First-principles data

crystal & symmetry & system & functional & remark & E$_{sol}$ (no ZPE) [eV] \\
\hline
TiAl & P4/mmm & C at a vacancy trap on the Ti sublattice, C coordinated by 2 Al and 3 Ti, vacancy formation energy included, C referenced to diamond and removed Ti to elemental Ti & r²SCAN & not checked against measurements; run without spin, though r2SCAN would give the crystal moments; a site further from the vacancy may bind it more & 1.69 \\